Calculated properties

CaB<sub>6</sub> (Pm-3m, #221), (110) face, 8.8 Å slab by DFT (LDA) (remark: doubtful: it includes the strain energy of another functional's geometry) => surface energy per unit area 3.2 J/m^2
MgIn2TiN4 (P-6m2), (11-20) surface, 3.5 Å film by DFT-PBEsol => surface energy per unit area 1.4 J/m^2
GaAl4P5 (I-4), (100) surface, 17.4 Å film by PBEsol+D3(BJ) (remark: doubtful: it includes the strain energy of another functional's geometry) => surface energy per unit area 1.8 J/m^2
Mo (Im-3m), (110) surface, 8.9 Å film by spline MEAM (force field) => surface energy per unit area 2.6 J/m^2; vs expt.: Mo (bcc, Im-3m): mean surface energy = 2.2 J/m²
Zn<sub>3</sub>Hg<sub>2</sub>S<sub>4</sub>Se (R3m, #160), (11-20) face, 7.9 Å slab by DFT-PBEsol => surface energy per unit area 0.3 J/m^2
TiMo (Cmmm), (010) surface, 11.6 Å film by revPBE => surface energy per unit area 2.2 J/m^2
B1 LiCl, (001) face, 15.4 Å slab by r2SCAN+D3(BJ) => surface energy per unit area 0.3 J/m^2
VInC<sub>2</sub> (R3m, #160), (11-20) face, 6.8 Å slab by DFT (LDA) (remark: doubtful: it includes the strain energy of another functional's geometry) => surface energy per unit area 1.8 J/m^2
IrRhAl2 (P4/mmm), (110) surface, 8.4 Å film by DFT (r2SCAN) => surface energy per unit area 2.1 J/m^2
beta-AlGaO<sub>3</sub>, (001) face, 16.5 Å slab by DFT (LDA) => surface energy per unit area 2.4 J/m^2
PbSiC<sub>2</sub> (P6<sub>3</sub>mc, #186), (11-20) face, 8.5 Å slab by DFT-PBE => surface energy per unit area 1.0 J/m^2
NaLiGaH2 (I4mm), (110) surface, 6.4 Å film by PET-OMat-S (machine-learned potential) => surface energy per unit area 0.2 J/m^2
CoAuAl3 (P3m1), (11-20) surface, 4.1 Å film by DFT-PBE (remark: doubtful: it includes the strain energy of another functional's geometry) => surface energy per unit area 1.5 J/m^2
CdLiO<sub>2</sub> (R-3m, #166), (11-20) face, 8.0 Å slab by vdW-DF-C09 (remark: doubtful: it includes the strain energy of another functional's geometry) => surface energy per unit area 1.3 J/m^2
TiHfO<sub>4</sub> (C2/m, #12), (100) face, 12.2 Å slab by PBE+U (remark: doubtful: it includes the strain energy of another functional's geometry) => surface energy per unit area 1.6 J/m^2
Ga<sub>3</sub>P<sub>2</sub>Sb (P3m1, #156), (11-20) face, 7.9 Å slab by rSCAN (remark: doubtful: it includes the strain energy of another functional's geometry) => surface energy per unit area 0.6 J/m^2